crystal	system	method	remark	E_TS(covered) − E_TS(clean), both relative to the gas phase [eV]
the reaction HCOOH* → HCO* + OH* on Mo(321) precovered with 1.8 acac per nm²	1.67 nm² cell, acac: acetylacetonate	RPBE//rev-vdW-DF2	the layer has a lower arrangement that the search missed; the clean surface's cell may differ in width	0.19
reaction Rh(hfac)(CO)2* → Rh(CO)2* + hfac* on Rh(211) precovered with 11.2 B per nm²	1.78 nm² cell, hfac: hexafluoroacetylacetonate	rev-vdW-DF2	this method missed its lab check on clean surfaces' barriers; the surface itself rearranges; DFT didn't follow the whole path; it binds differently on the clean surface; the clean surface's value is doubtful	0.87
reaction H2* → 2 H* on Ru(10-15) precovered with 1.2 cymene per nm²	1.69 nm² cell, cymene: p-cymene	r2SCAN+rVV10//rev-vdW-DF2	the same calculation in rev-vdW-DF2 missed its lab check on clean surfaces' barriers; the clean surface's value is doubtful; the clean surface's cell may differ in width; the top lies below the separated reactants or products	-0.34
the reaction Ir(MeCp)(cod)* → Ir(MeCp)* + cod* on Ir(211) precovered with 7.7 O per nm²	1.82 nm² cell, cod: 1,5-cyclooctadiene	r2SCAN+rVV10//rev-vdW-DF2	the same calculation in rev-vdW-DF2 missed its lab check on clean surfaces' barriers; DFT didn't follow the whole path; it binds differently on the clean surface; the clean surface's value is doubtful	2.71